DFT results

Calculations on a C–H defect pair (C_O–Hᵢ) in baddeleyite-type hafnium(IV) oxide (3-fold Hf-coordinated O site, mean distance 2.08 Å, total magnetic moment 1 μB for q = +2 and 0 μB for q = +1) with DD-r2SCAN (remark: it has rearranged away from the named sites; one charge is never the lowest (negative U); such values missed their lab check) yield a reorganisation energy λ for q = +2, starting at the q = +1 equilibrium geometry of 1.20 eV, a Huang–Rhys factor in charge state +2, starting from the geometry of charge state +1 of 28, a ħΩ (charge +2, +2/+1 configuration coordinate) of 37 meV, a reorganisation energy λ for q = +1, starting at the q = +2 equilibrium geometry of 1.16 eV, a Huang–Rhys factor in charge state +1, starting from the geometry of charge state +2 of 28 and a ħΩ (charge +1, +2/+1 configuration coordinate) of 35 meV.

With HISS, we obtain for substitutional B on the Si site (BSi) in α-quartz silicon(IV) oxide (total magnetization (μB): 2 for q = +1, 1 for q = 0, metastable minimum for q = +1) (remark: the same atoms are lower as another defect; from an extrapolated curve; such values missed their lab check) a reorganisation energy λ for q = +1, starting at the q = 0 equilibrium geometry of 1.51 eV and a Huang–Rhys factor in charge state +1, starting from the geometry of charge state 0 of 34.

With DD-r2SCAN, we obtain for substitutional Re on the Si site (ReSi) in beta-trisilicon tetranitride (net magnetization 1 μB (q = -2), 0 μB (q = -3)) (remark: one charge is never the lowest (negative U); such values missed their lab check) a reorganisation energy λ for q = -2, starting at the q = -3 equilibrium geometry of 0.86 eV, a Huang–Rhys factor in charge state -2, starting from the geometry of charge state -3 of 20, a ħΩ (charge -2, -2/-3 configuration coordinate) of 35 meV, a reorganisation energy λ for q = -3, starting at the q = -2 equilibrium geometry of 0.85 eV, a Huang–Rhys factor in charge state -3, starting from the geometry of charge state -2 of 20 and a ħΩ (charge -3, -2/-3 configuration coordinate) of 35 meV.

Calculations on substitutional Br on the O site (BrO) in alpha-aluminum(III) oxide (net magnetization 1 μB (q = 0), 0 μB (q = -1)) with r2SCAN meta-GGA (remark: one charge is never the lowest (negative U); from an extrapolated curve; such values missed their lab check) yield a reorganisation energy λ for q = -1, starting at the q = 0 equilibrium geometry of 1.42 eV and a Huang–Rhys factor in charge state -1, starting from the geometry of charge state 0 of 20.

Calculations on As at an interstitial site (Asᵢ) in elemental silicon-I (net magnetization 0 μB (q = +3), 1 μB (q = +2)) with HISS (remark: the same atoms are lower as another defect; it has rearranged away from the named sites; one charge is never the lowest (negative U); such values missed their lab check) yield a reorganisation energy λ for q = +3, starting at the q = +2 equilibrium geometry of 1.11 eV and a reorganisation energy λ for q = +2, starting at the q = +3 equilibrium geometry of 0.12 eV.

With HSE06 hybrid DFT, we obtain for a Sc–H defect pair (Sc_Ga–Hᵢ) in wurtzite gallium mononitride (net magnetization 1 μB (q = 0), 0 μB (q = -1)) (remark: one charge is never the lowest (negative U); the pair isn't bound at some charges; such values missed their lab check) a reorganisation energy λ for q = 0, starting at the q = -1 equilibrium geometry of 0.80 eV, a Huang–Rhys factor in charge state 0, starting from the geometry of charge state -1 of 18, a ħΩ (charge 0, 0/-1 configuration coordinate) of 40 meV, a reorganisation energy λ for q = -1, starting at the q = 0 equilibrium geometry of 1.08 eV, a Huang–Rhys factor in charge state -1, starting from the geometry of charge state 0 of 21 and a ħΩ (charge -1, 0/-1 configuration coordinate) of 47 meV.

Calculations on substitutional Cd on the Si site (CdSi) in 4H-carborundum (Si_h site, net magnetic moment 3 μB when the charge is +1 and 2 μB when it is 0) with HSE06 hybrid DFT (remark: such values missed their lab check) yield a reorganisation energy λ for q = +1, starting at the q = 0 equilibrium geometry of 0.26 eV, a Huang–Rhys factor in charge state +1, starting from the geometry of charge state 0 of 4.4, a ħΩ (charge +1, +1/0 configuration coordinate) of 47 meV, a reorganisation energy λ for q = 0, starting at the q = +1 equilibrium geometry of 0.29 eV, a Huang–Rhys factor in charge state 0, starting from the geometry of charge state +1 of 4.6 and a ħΩ (charge 0, +1/0 configuration coordinate) of 52 meV.

Calculations on a F–H defect pair (Fᵢ–Hᵢ) in indium gallium zinc oxide (space group P2/m) (ordered cations, spin moment of 1 μB in the +1 charge state and 0 μB in the 0 charge state) with HISS (remark: the same atoms are lower as another defect; such values missed their lab check) yield a reorganisation energy λ for q = +1, starting at the q = 0 equilibrium geometry of 1.27 eV, a Huang–Rhys factor in charge state +1, starting from the geometry of charge state 0 of 39, a ħΩ (charge +1, +1/0 configuration coordinate) of 29 meV, a reorganisation energy λ for q = 0, starting at the q = +1 equilibrium geometry of 1.53 eV, a Huang–Rhys factor in charge state 0, starting from the geometry of charge state +1 of 42 and a ħΩ (charge 0, +1/0 configuration coordinate) of 33 meV.